crystal	symmetry	functional	remark	result
RbSnInBr₆	P312	HSE	-	volume 40.2 Å³/atom
ZnPbF₆	R-3	r²SCAN	without LO-TO splitting	highest zone-center phonon 545 cm-1
BaSrAgBi	F-43m	AM05	-	shear modulus (Hill average) 19.07 GPa; Young's modulus (Hill average) 47.52 GPa; elastic constant C11 59.93 GPa; elastic constant C12 16.83 GPa; elastic constant C44 17.57 GPa; Poisson's ratio (Hill average) 0.246
MgZnHg2S4	I-42m	GGA-PBEsol	-	lowest optical phonon at the zone centre (negative if imaginary) 34.75 cm⁻¹